amorphous B$_{0.5}$N$_{0.5}$:H (8 at.% H, density 2.975 g/cm³) by r2SCAN+rVV10 (remark: a learned potential made the glass; the glass is under strong stress) -> harmonic c$_{V}$ at 100 K 0.0927 J/(g K), harmonic c$_{V}$ at 150 K 0.240 J/(g K), harmonic c$_{V}$ at 200 K 0.422 J/(g K), harmonic c$_{V}$ at 250 K 0.614 J/(g K), harmonic c$_{V}$ at 300 K 0.799 J/(g K), harmonic c$_{V}$ at 400 K 1.11 J/(g K)
amorphous arsenic-tellurium-selenium (38 at.% As, 25 at.% Te and 37 at.% Se) by r2SCAN+rVV10 (remark: a learned potential made the glass) -> harmonic c$_{V}$ at 500 K 0.274 J/(g K), harmonic c$_{V}$ at 600 K 0.275 J/(g K)
amorphous Hf-Al-Zr-O (cation ratio Hf:Al:Zr = 64:18:18) by r2SCAN+rVV10 (remark: a learned potential made the glass) -> harmonic c$_{V}$ at 500 K 0.386 J/(g K), harmonic c$_{V}$ at 600 K 0.400 J/(g K)
amorphous arsenic-tellurium (24 at.% As and 76 at.% Te) by r2SCAN+rVV10 (remark: a learned potential made the glass) -> harmonic c$_{V}$ at 500 K 0.215 J/(g K), harmonic c$_{V}$ at 600 K 0.215 J/(g K)
amorphous As32Te42Se26 by r2SCAN+rVV10 (remark: a learned potential made the glass) -> harmonic c$_{V}$ at 500 K 0.251 J/(g K), harmonic c$_{V}$ at 600 K 0.252 J/(g K)
amorphous Si$_{36.1}$Ba$_{4}$O$_{26.9}$N$_{32.9}$ by r2SCAN+rVV10 (remark: a learned potential made the glass) -> harmonic c$_{V}$ at 100 K 0.190 J/(g K), harmonic c$_{V}$ at 150 K 0.313 J/(g K), harmonic c$_{V}$ at 200 K 0.422 J/(g K), harmonic c$_{V}$ at 250 K 0.517 J/(g K), harmonic c$_{V}$ at 300 K 0.597 J/(g K), harmonic c$_{V}$ at 400 K 0.718 J/(g K)
amorphous B67Si33 oxynitride with 50% N by r2SCAN+rVV10 (remark: a learned potential made the glass) -> harmonic c$_{V}$ at 100 K 0.239 J/(g K), harmonic c$_{V}$ at 150 K 0.397 J/(g K), harmonic c$_{V}$ at 200 K 0.545 J/(g K), harmonic c$_{V}$ at 250 K 0.680 J/(g K), harmonic c$_{V}$ at 300 K 0.800 J/(g K), harmonic c$_{V}$ at 400 K 0.994 J/(g K)
amorphous Al-Si-Ti-O (cation ratio Al:Si:Ti = 73:16:11) by r2SCAN+rVV10 (remark: a learned potential made the glass) -> harmonic c$_{V}$ at 100 K 0.233 J/(g K), harmonic c$_{V}$ at 150 K 0.400 J/(g K), harmonic c$_{V}$ at 200 K 0.544 J/(g K), harmonic c$_{V}$ at 250 K 0.664 J/(g K), harmonic c$_{V}$ at 300 K 0.759 J/(g K), harmonic c$_{V}$ at 400 K 0.893 J/(g K)
amorphous cobalt-hafnium-molybdenum-boron (73 at.% Co, 13 at.% Hf, 8 at.% Mo and 6 at.% B) by r2SCAN (remark: a learned potential made the glass) -> harmonic c$_{V}$ at 100 K 0.190 J/(g K), harmonic c$_{V}$ at 150 K 0.249 J/(g K), harmonic c$_{V}$ at 200 K 0.279 J/(g K), harmonic c$_{V}$ at 250 K 0.296 J/(g K), harmonic c$_{V}$ at 300 K 0.307 J/(g K), harmonic c$_{V}$ at 400 K 0.318 J/(g K)
amorphous cobalt-hafnium-aluminum (70 at.% Co, 18 at.% Hf and 12 at.% Al) by r2SCAN (remark: a learned potential made the glass) -> harmonic c$_{V}$ at 500 K 0.316 J/(g K), harmonic c$_{V}$ at 600 K 0.319 J/(g K)
amorphous Al42Y32Hf26 oxynitride with 35% N by r2SCAN+rVV10 (remark: a learned potential made the glass) -> harmonic c$_{V}$ at 500 K 0.483 J/(g K), harmonic c$_{V}$ at 600 K 0.502 J/(g K)
amorphous gallium-selenium (24 at.% Ga and 76 at.% Se) by r2SCAN+rVV10 (remark: a learned potential made the glass) -> harmonic c$_{V}$ at 500 K 0.319 J/(g K), harmonic c$_{V}$ at 600 K 0.321 J/(g K)
amorphous germanium-tellurium-selenium (32 at.% Ge, 29 at.% Te and 39 at.% Se) by r2SCAN+rVV10 (remark: a learned potential made the glass) -> harmonic c$_{V}$ at 100 K 0.197 J/(g K), harmonic c$_{V}$ at 150 K 0.231 J/(g K), harmonic c$_{V}$ at 200 K 0.247 J/(g K), harmonic c$_{V}$ at 250 K 0.256 J/(g K), harmonic c$_{V}$ at 300 K 0.261 J/(g K), harmonic c$_{V}$ at 400 K 0.267 J/(g K)
amorphous Si$_{37.4}$Al$_{3.7}$O$_{15.9}$N$_{43}$ by r2SCAN+rVV10 (remark: a learned potential made the glass) -> harmonic c$_{V}$ at 100 K 0.176 J/(g K), harmonic c$_{V}$ at 150 K 0.328 J/(g K), harmonic c$_{V}$ at 200 K 0.470 J/(g K), harmonic c$_{V}$ at 250 K 0.594 J/(g K), harmonic c$_{V}$ at 300 K 0.699 J/(g K), harmonic c$_{V}$ at 400 K 0.857 J/(g K)
amorphous iron-chromium-boron (73 at.% Fe, 10 at.% Cr and 17 at.% B) by r2SCAN (remark: a learned potential made the glass) -> harmonic c$_{V}$ at 500 K 0.493 J/(g K), harmonic c$_{V}$ at 600 K 0.500 J/(g K)
amorphous B$_{0.368}$C$_{0.632}$:H (32 at.% H, density 2.374 g/cm³) by r2SCAN+rVV10 (remark: a learned potential made the glass; the glass is under strong stress) -> harmonic c$_{V}$ at 500 K 1.67 J/(g K), harmonic c$_{V}$ at 600 K 1.91 J/(g K)